- aluminium orthophosphate (space group P3_121, #152): r2SCAN theoretical minimum direct energy gap 6.21 eV
- Rb2AgVSe4 (space group Fddd, #70): PBE theoretical minimum direct energy gap 1.17 eV